DFT results

At the r²SCAN level, LaPt7Sb2P2 (I4/mmm) shows a volume-specific absorption cross-section σ_abs/V of a small sphere in H₂O (400–700 nm) of 14 μm²/μm³ and a volume-specific absorption cross-section σ_abs/V of a small sphere in H₂O (700–1350 nm) of 4.3 μm²/μm³. According to r²SCAN+U, FeRhSbO6 (P-31c) has a magnetisation μ0M of 0.12 T and a spin polarisation P(EF) of -99 %. At the r²SCAN+rVV10 level, Na2PbI4 (Cmmm) shows a K0 of 15 GPa. At the HSE level, KAgMgS2 (P2/c) shows a calculated minimum direct band gap of 3.20 eV and a calculated band-gap energy (incl. SOC) of 3.17 eV. At the r²SCAN level, IrZn2 (Pnma) shows a N(EF) including spin-orbit coupling of 0.31 per eV per atom and a binding energy per atom relative to free atoms (SOC included) of 3.35 eV per atom. According to r²SCAN, Cu2AlSe2S (Cc) has a K0 of 77 GPa. At the r²SCAN+rVV10 level, RbTlSb (C2/m) shows a volume-specific absorption cross-section σ_abs/V of a small sphere in H₂O (400–700 nm) of 11 μm²/μm³ and a volume-specific absorption cross-section σ_abs/V of a small sphere in H₂O (700–1350 nm) of 3.8 μm²/μm³. At the r²SCAN level, Sc4Ni2CuZn (R-3m) shows a g(EF) of 0.63 per eV per atom. According to r²SCAN, YMg2Au4Ga (R-3m) has a PDOS(EF) of yttrium 4d orbitals per eV per atom of Y of 0.88, a PDOS(EF) of gold 5d orbitals per eV per atom of Au of 0.067, a PDOS(EF) of gallium 4s orbitals per eV per atom of Ga of 0.096 and a PDOS(EF) of gallium 4p orbitals per eV per atom of Ga of 0.41. According to r²SCAN+U, GaCrO3 (C2/c) has a separation of the two highest valence bands in the VBM spin channel of 0.02 eV. At the r²SCAN+U level, MgFeSi2O6 (C2/c) shows a Vzz(Si) of -3.83 ×10²¹ V/m² and a quadrupole asymmetry parameter for silicon of 0.44. At the r²SCAN level, LaRuGa2 (P2_1/m) shows a volume of 19.5 Å3/atom.